Computed values

formula  system  functional  remark  N 1s XPS peak position on a binding-energy scale zeroed at the adsorbate-free surface's vacuum level and calibrated with one measured line [eV]
α-cristobalite SiO2(101) with 4.9 single silanols per nm²  N atom (in C11H24N3Zr; bonded to 2 C and Zr; accepting an H bond from O; one of 2 alike) of reacted ZrCp(NMe2)3 (turned into C11H24N3Zr (with H from the slab, on O)), coverage 0.61 per nm²  HSE06 ΔSCF on r2SCAN+rVV10 geometries  its lab check passed, but had no case like this; other products may be lower  403.09